First-principles data

Task: estimate the ωB97M-V//r2SCAN+rVV10 result for the reaction OH* + PhSH → SPh* + H2O (PhSH = benzenethiol) on amorphous Al2O3 surface bearing 7.2 OH groups per nm² (1.11 nm² supercell) (remark: not checked against measurements; one patch of a glass that a learned potential made; the slab has a lower form).
Answer: reaction energy (from the separated reactants to the adsorbed products) -0.54 eV, reaction energy (from the separated reactants to the separated products) -0.07 eV, reaction energy (from the separated reactants to the separated products, with the surface annealed) -0.22 eV and desorption energy of the gaseous product 0.47 eV

Q: What does r2SCAN+rVV10 give for the reaction O-[C4H12NSi]* + Hf(NMe2)4 → O-Hf(NMe2)3* + [C4H12NSi]NMe2 (Hf(NMe2)4 = tetrakis(dimethylamido)hafnium) at a full inhibitor layer of bis(dimethylamino)dimethylsilane (bound by SiMe2(NMe2)2 + H* → SiC4H12N* + C2H7N; 2.0 per nm²) on β-Si3N4(0001) with 6.0 OH/nm² and 6.0 NH/nm² (1.50 nm² supercell) (remark: not checked against measurements; from a constrained structure, not a true saddle; the slab has a lower form)?
A: The transition-state energy (relative to the separated reactants) is 2.85 eV and the activation barrier (from the adsorbed state) is 3.42 eV.

Task: estimate the r2SCAN+rVV10 result for the reaction O-H* + SiCl4 → O-SiCl3* + HCl (first ligand exchange) on hydroxylated anatase TiO2(001), with 4.7 terminal OH per nm² (1.28 nm² cell) (remark: a more strongly bound state lies off this path; the saddle covers only part of the step).
Answer: zero-point correction to the activation barrier (from the adsorbed state) 0.03 eV

Task: estimate the ωB97M-V//ωB97X-D3(BJ) result for gaseous HfCp2H⁻ (anion of: bis(cyclopentadienyl)hydridohafnium) (remark: a ground state's spin is unsure; more diffuse functions might bind the anion more).
Answer: ground-state spin multiplicity 3

Task: estimate the LAK on r2SCAN geometries result for a Zn atom (bonded to 4 O; 3.18 Å from the defect) at an O vacancy holding one H (charge -1; as H on metal; the missing O was bonded to 1 Ga and 2 Zn; nearest metals Ga at 1.6 Å, Zn at 2.4 Å, Zn at 2.8 Å, Zn at 3.3 Å and Ga at 3.3 Å) in a-InGaZnO4 (low density, 5.53 g/cc) (remark: such values missed their lab check; a learned potential made the glass; metals trap two of the electrons, and in HSE06 such forms are almost never as stable as charge +1).
Answer: quadrupole coupling C_Q of ⁶⁷Zn -22.1 MHz

Q: What does rev-vdW-DF2 give for the reaction SiIN(CH3)2* → N(CH3)2* + SiI* on Si/Ti-terminated C54-TiSi2(131) (axes a < b < c) (remark: this method missed its lab check; a bond is so stretched that an adsorbate may be little more than its pieces; the barrier may be far too high, as the path may not begin at the reactant's lowest pose)?
A: The activation barrier from the adsorbed reactant is 1.79 eV.

Task: estimate the RPBE result for a vanadium dopant on a cobalt site in cubic CoSi2 (space group Fm-3m) (remark: not checked against measurements).
Answer: formation energy relative to that of V's most stable site (extreme Co-rich limit, where a native defect costs no energy) 2.57 eV, formation energy relative to that of V's most stable site (extreme Si-rich limit, where a native defect costs no energy) 1.67 eV and formation energy relative to that of V's most stable site (chemical potentials midway between their two extremes) 2.12 eV

Task: estimate the r2SCAN+rVV10 result for a hexagonal wurtzite Al0.67Sc0.33N(0001) slab between the Ti-terminated (111) surfaces of two TiN electrodes shorted together (8 cation planes thick, ordered alloy with zigzag chains of the rarer cation, rock-salt TiN strained to fit the film, abrupt single-domain model, with 1 N added for each outermost cation at its top interface, polarized away from the top interface, at the interface that the polarization points away from) (remark: not checked against measurements; the electrode is strained by up to 5.6%; an electrode reconstructed).
Answer: areal density of contacts from the film's N to the electrode's Ti 50.6 per nm², shortest length of contacts from the film's N to the electrode's Ti 1.88 Å, mean length of contacts from the film's N to the electrode's Ti 2.08 Å, areal density of contacts from the film's Al to the electrode's Ti 7.2 per nm², shortest length of contacts from the film's Al to the electrode's Ti 2.60 Å and mean length of contacts from the film's Al to the electrode's Ti 2.78 Å

Task: estimate the HSE06//r2SCAN+rVV10 result for the removal of one surface atom as SiF2(g) on initially unpassivated, dimerized silicon (100) in the buckled p(2×2) structure, after taking up 6.8 HF per nm² by adsorption (1.18 nm² surface cell) (remark: not checked against measurements; a rebuilt layer, which a real surface needn't reach; an upper bound).
Answer: removal energy (at the easiest site found, with any ligands taken from the surface) 2.06 eV

Q: What does ωB97M-V//ωB97X-D3(BJ) give for the gas-phase dissociative ionization e⁻ + GeMe3(SiCl3) → GeMe3⁺ + SiCl3 + 2 e⁻ (remark: not checked against measurements)?
A: The thermochemical threshold energy at 0 K is 9.61 eV.

Q: What does LC-ωPBE-D3(BJ)/SMD//B3LYP-D4 give for the aqueous cleavage of the Ga-O bond of Ga(OH)2(H2O)-OIn(OH)2(H2O) (a cluster model of an oxide of In, Ga, Zn or Sn, such as IGZO or ITO) by HF (3 further explicit waters, etchant at 1 mol/L, a path on which the metal first binds the new group) (remark: this method missed its lab check; the change with temperature is unreliable; the metal has fewer neighbors than in many solids, so may react far more easily than its film; the metal may hold too few waters; ωB97M-V's barriers on metals are below measured ones; forms with a further bridge, which can be much lower, were left out)?
A: The log10 of the Eyring rate per bond in s⁻¹ (80 °C, 1 mol/L of etchant) is 8.2.

Q: What does RPBE//r2SCAN+rVV10 give for GaN(0001) with 1.9 × 10¹⁴ HCl/cm² adsorbed on an initial termination of 75% Ga–OH and 25% Ga–H2O (1.05 nm² surface cell) (remark: a rebuilt layer, which a real surface needn't reach; the polar slab has an unscreened field; the starting surface has a lower form)?
A: The shift of the vacuum level from the unmodified surface (against the potential deep in the slab) is 0.59 eV.

Q: What does ωB97X-D3(BJ) give for gaseous ZnH2 (name: zinc dihydride)?
A: The Zn-H distance (center to ligand) is 1.542 Å and the H-Zn-H angle is 180 degrees.

Q: What does optB88-vdW//rev-vdW-DF2 give for the H-transfer step from adsorbed CH3CCHC(CH2)O to the Mo(321) surface, CH3CCHC(CH2)O* → CH3CCHC(CH)O* + H* (remark: the same calculation in rev-vdW-DF2 missed its lab check)?
A: The activation barrier from the adsorbed reactant is 0.88 eV.

Task: estimate the LAK on r2SCAN geometries result for an O atom (neighbours Ga at 2.02 Å (which has 4 O), Zn at 2.03 Å (4 O), In at 2.14 Å (5 O), In at 2.15 Å (5 O); 2.39 Å from the defect) at an O vacancy (charge 0; the missing O was bonded to 1 In, 1 Ga and 2 Zn; nearest metals Ga at 1.7 Å, In at 1.8 Å, Zn at 1.9 Å, Zn at 2.8 Å and Zn at 2.9 Å) in amorphous InGaZnO_x (In/Ga/Zn molar ratio 5/1/6) (remark: such values missed their lab check; a learned potential made the glass).
Answer: quadrupole coupling C_Q of ¹⁷O 2.29 MHz and field-gradient asymmetry η 0.78

Task: estimate the TASK result for interstitial O near the interface of amorphous SiO2 on amorphous InGaZnO4 (1.1 Å into the amorphous InGaZnO4 from interface 2, bonded to 3 In at charge +2, bonded to 1 Ga + 2 Zn at charge -2) (remark: one site in one model; the defect moves or rebonds away from this site; not converged with the cell's size; the same calculation in HSE06 missed its lab check).
Answer: effective correlation energy U (charge +1) 0.24 eV and effective correlation energy U (charge -1) -0.04 eV

Task: estimate the r2SCAN+rVV10 result for the reaction In* + 3 F* + 3 Ga(NMe2)3(g) → In vacancy + In(NMe2)3(g) + 3 GaF(NMe2)2(g) at a top In atom (originally bonded to 3 O and 3 F) on F-covered bixbyite In2O3(111) with 3.4 F atoms per nm² (1.78 nm² surface cell) (remark: this method missed its lab check on which materials etch).
Answer: overall reaction energy per atom removed 6.25 eV

Q: What does optB88-vdW//r2SCAN+rVV10 give for RuO4 adsorbed on a full inhibitor layer of iodoethane (bound by EtI → C2H4* + I* + ½ H2; 2.5 per nm²) on clean (0001) facet of Ru (1.57 nm² supercell) (remark: not checked against measurements; its electronic state is in doubt; the inhibitors move aside, over an unknown barrier)?
A: The molecular adsorption energy (negative if bound) is -3.17 eV.

Q: What does rev-vdW-DF2 give for AlMe3 adsorbed on bare IrO2(110) (coverage 0.83 per nm², reacted: split into AlCH3 (on Ir and O), CH3 (on O) and CH3 (on Ir), 2 Al-C bonds opened) (remark: the same calculation in r2SCAN+rVV10 missed its lab check; the thin slab distorts; counts from the monomer, though the vapour can be largely dimers; other products may be lower)?
A: The reactive adsorption energy from the gas (negative if exothermic) is -5.03 eV.

Task: estimate the ωB97M-V//ωB97X-D3(BJ) result for the reaction of TiCl4 with SiH4 to form Ti(SiH3)Cl3 and HCl in the gas phase (remark: not checked against measurements).
Answer: activation enthalpy at 298 K (from separated reactants, singlet path) 190.2 kJ/mol

Q: What does scalar-relativistic PBE0 give for a pair of neutral Fe and Pd atoms in vacuum (lowest state found, E(AB) − E(A) − E(B)) (remark: not checked against measurements)?
A: The interaction energy (0.7 Å apart) is 552.7 eV, the interaction energy (0.8 Å apart) is 316.4 eV, the interaction energy (0.9 Å apart) is 188.9 eV, the interaction energy (1 Å apart) is 115.6 eV, the interaction energy (1.1 Å apart) is 71.94 eV and the interaction energy (1.2 Å apart) is 45.06 eV.

Q: What does r2SCAN-D4//ωB97X-D3(BJ) give for the gas-phase dissociative electron attachment e⁻ + Ir(OAc) → Ir⁻ + OAc (remark: not checked against measurements; a ground state's spin is unsure)?
A: The thermochemical threshold energy at 0 K is 1.39 eV.

Q: What does GGA-PBEsol give for a germanium dopant on a carbon site in 4H-SiC (4H polytype, hexagonal carbon site, q = +2, 2 unpaired spins) (remark: its small supercell probably lowers the symmetry; rough, as its electronic state depends on the k-points; the force constants are rough; sensitive to a small gap between the defect's levels)?
A: The on-site force constant of Ge (softest direction) is 15.0 eV/Å², the on-site force constant of Ge (intermediate direction) is 16.3 eV/Å² and the on-site force constant of Ge (stiffest direction) is 22.1 eV/Å².

Task: estimate the r2SCAN with HSE06 band edges result for a lithium interstitial defect in triclinic ordered Hf0.5Zr0.5O2 (space group P-1) (atomically ordered alloy, growth limit most favourable to defect formation, lithium chemical potential of -0.61 eV measured from the element) (remark: a lower state may be missing; not checked against measurements).
Answer: formation energy with Fermi level at valence band top (charge +1) -3.25 eV and formation energy with Fermi level in mid gap -0.56 eV